* Rb<sub>2</sub>(NO<sub>2</sub>)Br (No. 8): r²SCAN+rVV10 formation energy from the elements -1.32 eV per atom
* ScZn<sub>12</sub> (No. 139): r²SCAN+rVV10 formation energy from the elements -0.17 eV per atom
* Mo6BC2 (P-31m): DFT-r2SCAN formation energy from the elements -0.11 eV per atom
* Zn3(BO3)2 (Pnnm): DFT-r2SCAN formation energy from the elements -2.04 eV per atom
* ZnSbAs (No. 24): DFT-HSE06 formation energy from the elements -0.09 eV per atom
* Li<sub>2</sub>PtAu (No. 139): DFT-PBEsol formation energy from the elements -0.50 eV per atom
* Ba2(O2)F2 (C2/m): DFT-r2SCAN formation energy from the elements -3.12 eV per atom
* SrIr<sub>2</sub>SiP (No. 107): DFT-PBEsol formation energy from the elements -0.87 eV per atom
* RbTlSb2Te4 (R-3m): DFT-HSE06 formation energy from the elements -0.40 eV per atom
* PbGe2 (I41/amd): DFT-r2SCAN formation energy from the elements 0.21 eV per atom
* La<sub>2</sub>CoFeO<sub>6</sub> (No. 12): r²SCAN+U formation energy from the elements -2.71 eV per atom
* Mg<sub>2</sub>Ir<sub>3</sub>Ge (No. 166): DFT-PBEsol formation energy from the elements -0.31 eV per atom
* PtAlP (No. 216): DFT-r2SCAN formation energy from the elements -0.63 eV per atom
* CsInO<sub>2</sub> (No. 33): DFT-r2SCAN formation energy from the elements -1.67 eV per atom
* zinc-blende GaN (F-43m): DFT-HSE06 formation energy from the elements -0.55 eV per atom; vs observed: GaN (P63mc): formation enthalpy -37.7 kcal/mol (N2 equilibrium pressure)
* LiLa<sub>2</sub>CuO<sub>4</sub> (No. 123): DFT-r2SCAN formation energy from the elements -2.67 eV per atom
* NaThH<sub>4</sub> (No. 123): DFT-r2SCAN formation energy from the elements -0.39 eV per atom
* Re (R-3m): DFT-r2SCAN formation energy from the elements 0.01 eV per atom
* HfHgBi (No. 129): DFT-r2SCAN formation energy from the elements -0.13 eV per atom
* LiIr<sub>2</sub>O<sub>6</sub> (No. 146): DFT-r2SCAN formation energy from the elements -0.96 eV per atom
* BaO (R3m): DFT-r2SCAN formation energy from the elements -2.73 eV per atom; vs observed: BaO (cubic, Fm-3m): formation enthalpy -548.1 kJ/mol (298 K)
* ScPtGa (Pnma): DFT-r2SCAN formation energy from the elements -1.15 eV per atom
* PdGaAl (No. 62): DFT-r2SCAN formation energy from the elements -0.54 eV per atom
* BeV<sub>2</sub>O<sub>6</sub> (No. 21): DFT-PBE formation energy from the elements -2.37 eV per atom
* Hf<sub>2</sub>MoGe<sub>2</sub> (No. 127), no spin: DFT-r2SCAN formation energy from the elements -0.66 eV per atom
* CsLi2BN2 (I4/mmm): DFT-PBEsol formation energy from the elements -0.67 eV per atom
* ZnSb<sub>2</sub> (No. 96): r²SCAN+rVV10 formation energy from the elements 0.02 eV per atom
* K<sub>5</sub>BiMoO<sub>4</sub> (No. 2): DFT-r2SCAN formation energy from the elements -1.63 eV per atom
* YNiSn (No. 189): DFT-r2SCAN formation energy from the elements -0.68 eV per atom
* Li<sub>5</sub>CuSn<sub>2</sub> (No. 122): DFT-r2SCAN formation energy from the elements -0.37 eV per atom
* YAgSe<sub>2</sub> (No. 164): r²SCAN+rVV10 formation energy from the elements -1.41 eV per atom
* PaFe2Si2 (I4/mmm): DFT-PBE formation energy from the elements -0.69 eV per atom